Computed values

When a surface Ga atom (bonded to 3 O, and to N of the adsorbate; 0.1 Å above the adsorbate-free surface's top heavy atom) beside reacted SiH(NMe2)3 (split into C4H12N2Si (on Ga and O), H (on Ga) and C2H6N (on Ga)) on bare β-Ga<sub>2</sub>O<sub>3</sub> (010) surface (adsorbed at an areal density of 0.73/nm²) is calculated with r²SCAN ΔSCF on r²SCAN+rVV10 geometries (remark: its lab check passed, but had no case like this; the surface is metastable, as it has a lower form; other products may be lower), the Ga 2p3/2 core-level shift with respect to the substrate line is -0.37 eV, the initial-state contribution to the Ga 2p3/2 core-level shift relative to the substrate peak is -0.23 eV and the relaxation contribution to the Ga 2p3/2 chemical shift with respect to the substrate peak is -0.14 eV.
We ran HSE06 ΔSCF on r²SCAN+rVV10 geometries on a surface Ga atom (bonded to H and 3 N; 0.2 Å above the adsorbate-free surface's top heavy atom) beside reacted SiH4 (split into SiH3 (on N) and H (on Ga)) on pristine GaN(10-10) (adsorbed at an areal density of 1.01/nm²) (remark: its lab check passed, but had no case like this; other products may be lower) and found that its Ga 2p3/2 core-level shift with respect to the substrate line is 0.45 eV.